Computed values

crystal, space group, system, method, result, experiment
Ca2NbO4 (calcium niobium oxide), Pbam, -, HSE06, energy of formation -2.91 eV/atom, -
titanium diantimonide, I4/mcm, -, "the Boltzmann equation for a metal (on r²SCAN's electron-phonon coupling, with PBEsol's spin-orbit correction)", "mean free path of electrons at 300 K in r2SCAN, with any correction for spin-orbit coupling 14.6 nm; phonon-limited resistivity at 300 K in r2SCAN, with any correction for spin-orbit coupling 55.14 μΩ cm; resistivity at 300 K of a square wire 8 nm wide in r2SCAN, with any correction for spin-orbit coupling 106.5 μΩ cm; Drude lifetime of the electrons at 300 K in r2SCAN, with any correction for spin-orbit coupling 35.8 fs; ratio of the highest to the lowest resistivity by direction 1.23; phonon-limited resistivity at 300 K along the best direction 48.33 μΩ cm", -
Mg2VWO6, P1, -, r²SCAN+U+rVV10, bulk modulus 193 GPa, -
Hf2ZrGaN (hafnium zirconium gallium nitride), Cmcm, -, r2SCAN, energy of formation -1.15 eV/atom, -
cadmium silicon phosphide chalcopyrite, -, -, r²SCAN+rVV10, lattice thermal conductivity along a at 300 K by the Boltzmann equation in r2SCAN 13.20 W/(m K); lattice thermal conductivity along b at 300 K by the Boltzmann equation in r2SCAN 13.20 W/(m K); lattice thermal conductivity along c at 300 K by the Boltzmann equation in r2SCAN 12.09 W/(m K); free path beyond which half of the heat is carried at 300 K by the Boltzmann equation in r2SCAN 377.1 nm; mean lattice thermal conductivity with one isotope of each element at 300 K by the Boltzmann equation in r2SCAN 13.19 W/(m K); share of the heat-carrying phonons' scattering that is by four-phonon collisions at 300 K by the Boltzmann equation in r2SCAN 11.0 %, "thermal conductivity = 13.6 W/(m K) (chalcopyrite, single crystal)"
SrPtGe (strontium platinum germanide), Pnma, -, r2SCAN, shear modulus 29 GPa; Young's modulus 79 GPa, -
InAlP2, P-4m2, -, Boltzmann equation in the hybrid HSE06, "share of the lattice thermal conductivity that is tunnelling between modes at 300 K by the Boltzmann equation in HSE06 0.15 %; ratio of the best direction's lattice thermal conductivity to the worst's at 300 K by the Boltzmann equation in HSE06 1.45; lattice thermal conductivity in its worst direction at 300 K by the Boltzmann equation in HSE06 30.36 W/(m K); mean width of the phonons, as a share of their frequency, at 300 K by the Boltzmann equation in HSE06 0.54 %; mean lattice thermal conductivity at 300 K by the Boltzmann equation in HSE06 39.49 W/(m K); mean lattice thermal conductivity in HSE06 at 300 K in grains of 20 nm 5.94 W/(m K)", -
Ti2InC, P63/mmc, -, r2SCAN, phonon-limited resistivity at 300 K 11.8 μΩ cm, resistivity = 20 μΩ cm (300 K)
Nb3Ir, Pm-3n, (211) surface, r2SCAN, surface energy 2.82 J/m2, -
orthorhombic triiron boride, Pnma, -, r2SCAN, net moment 1.79 μB/atom, -
Mg2SbN3, C2/m, "temperature: 300, grain: 20", r2SCAN, lattice thermal conductivity in its best direction at 300 K by the Boltzmann equation in r2SCAN 15.10 W/(m K); mean lattice thermal conductivity with one isotope of each element at 300 K by the Boltzmann equation in r2SCAN 14.33 W/(m K); share of the heat-carrying phonons' scattering that is by four-phonon collisions at 300 K by the Boltzmann equation in r2SCAN 3.8 %; free path beyond which half of the heat is carried at 300 K by the Boltzmann equation in r2SCAN 89.5 nm; lattice thermal conductivity along a at 300 K by the Boltzmann equation in r2SCAN 15.09 W/(m K); lattice thermal conductivity along b at 300 K by the Boltzmann equation in r2SCAN 14.47 W/(m K), -
L10 AuPd, -, -, "r²SCAN, with independent particles", film's extinction coefficient k at 193 nm 1.45; film's refractive index n at 193 nm 1.40, -
barium cuprate, Cmcm, -, r²SCAN+U, free path beyond which half of the heat is carried at 300 K by the Boltzmann equation in r2SCAN+U 38.0 nm; share of the heat-carrying phonons' scattering that is by four-phonon collisions at 300 K by the Boltzmann equation in r2SCAN+U 5.2 %, -
Nb4SiC2, Cmcm, (130) surface, r2SCAN, work function 4.15 eV, -
NiCu2SiO5, C2/m, -, HSE06, free path beyond which half of the heat is carried at 300 K by the Boltzmann equation in HSE06 51.0 nm; share of the heat-carrying phonons' scattering that is by four-phonon collisions at 300 K by the Boltzmann equation in HSE06 15.4 %, -
Sr3ScCrO6 (strontium scandium chromium oxide), R-3c, -, r²SCAN+U, shear modulus 74 GPa; Young's modulus 185 GPa, -
LiZn2InTe4, I-42m, -, r²SCAN+rVV10, bulk modulus 39 GPa, -
Mn-Co-Al compound MnCo5Al4, R-3m, (10-17) slab, r2SCAN, work function 4.54 eV, -
GaAlN2, P3m1, -, G0W0 from r²SCAN (with r²SCAN's spin-orbit coupling added), calculated least direct gap by G0W0 with spin-orbit coupling 4.69 eV; calculated excess of the least direct gap over the band gap by G0W0 with spin-orbit coupling 0.00 eV, -
NbCoSi (niobium cobalt silicide), Pnma, "(012) slab, treated as non-magnetic", r2SCAN, work function 4.26 eV, -
AgMoO6As, P212121, temperature: 300, "Boltzmann equation in PET-MAD, on a structure that the potential relaxed and DFT didn't", share of the lattice thermal conductivity that is tunnelling between modes at 300 K by the Boltzmann equation in a learned potential 52.45 %; share of the heat-carrying phonons' scattering that is by four-phonon collisions at 300 K by the Boltzmann equation in a learned potential 19.1 %; free path beyond which half of the heat is carried at 300 K by the Boltzmann equation in a learned potential 1.1 nm; lattice thermal conductivity along a at 300 K by the Boltzmann equation in a learned potential 1.37 W/(m K); lattice thermal conductivity along b at 300 K by the Boltzmann equation in a learned potential 0.57 W/(m K); lattice thermal conductivity along c at 300 K by the Boltzmann equation in a learned potential 0.72 W/(m K), -
Mg-Pt compound MgPt2, Fd-3m, (311) slab, r2SCAN, work function 4.59 eV, -
NdPtGe (neodymium platinum germanide), I41md, (101) slab, r2SCAN, surface energy 1.32 J/m2, -
Fe5AlSi4 (iron aluminum silicide), P4/mmm, -, r2SCAN, shear modulus 158 GPa; Young's modulus 393 GPa, -
NbZrSrBaO6, F-43m, -, r2SCAN, width of the clear window above the lowest plasmon 3.01 eV; width of the hyperbolic range of photon energy 0.00 eV; chroma C* 13; lightness L* 27; redness a* -6; yellowness b* -12, -
Li3VS4 (lithium vanadium sulfide), P-43m, -, DD-RSH-CAM, calculated excess of the least direct gap over the band gap by DD-RSH-CAM 0.29 eV, -
KZnSb, P63/mmc, -, r2SCAN, shear modulus 21 GPa; Young's modulus 50 GPa, -
InZnPS(11-20) surface, R3m, -, r2SCAN, ionization energy 5.63 eV, -
Y2PtSi (yttrium platinum silicide), Amm2, -, "r²SCAN, from the Fermi surface", mean plasma frequency 2.82 eV, -
AlZnBS4, I-4, -, Boltzmann equation in r²SCAN, "share of the lattice thermal conductivity that is tunnelling between modes at 300 K by the Boltzmann equation in r2SCAN 0.62 %; ratio of the best direction's lattice thermal conductivity to the worst's at 300 K by the Boltzmann equation in r2SCAN 1.24; lattice thermal conductivity in its worst direction at 300 K by the Boltzmann equation in r2SCAN 13.32 W/(m K); mean width of the phonons, as a share of their frequency, at 300 K by the Boltzmann equation in r2SCAN 1.02 %; mean lattice thermal conductivity at 300 K by the Boltzmann equation in r2SCAN 14.37 W/(m K)", -
K3BAs2(22-1) surface, C2/c, -, r2SCAN, surface energy 0.26 J/m2, -
Ge2Te3, R-3, -, HSE06+D3, calculated least direct gap 1.19 eV; density 5.65 g/cm³; energy above competing phases 65 meV/atom, -